We ran rev-vdW-DF2 on As incorporated on the Se sublattice (next to 2 Hf and 1 Ta) in hafnium zirconium tantalum selenide HfZrTa$_2$Se$_8$ [P2/m] (12.5% As doping) and found that its density of states within about 0.4 eV of the Fermi energy is 0.359 states/eV per atom.